| Crystal | System | Theory | Remark | Energy of the final state relative to the neutral passivated site alone and a hole at the valence edge of In0.5Ga0.5As [eV] |
|---|---|---|---|---|
| Ga dangling-bond centre with two As and one O neighbours near the interface of Al2O3 and cation-terminated In0.5Ga0.5As(001) | 0.5 Å into the In0.5Ga0.5As from interface 1, the upper cation-terminated (001) face of In0.5Ga0.5As against Al2O3, total charge +1, reaction: Ga-H → bare Ga + H in a nearby bond | r2SCAN | one path at one site in one model; the bonds that change differ from those named; not checked against measurements | 0.73 |